Calculated properties

Calculations on monoclinic Cl$_{2}$GaI (C2/m, No. 12) with HSE06+D3 yield a minimum first-shell coordination distance d$_{min}$ of I of 2.462 Å and a first-shell I bond distance (max.) of 2.462 Å. With r²SCAN, we obtain for monoclinic Br$_{4}$HfI$_{2}$Rb$_{2}$ (C2/m, No. 12) a minimum first-shell coordination distance d$_{min}$ of I of 2.872 Å and a first-shell I bond distance (max.) of 2.872 Å.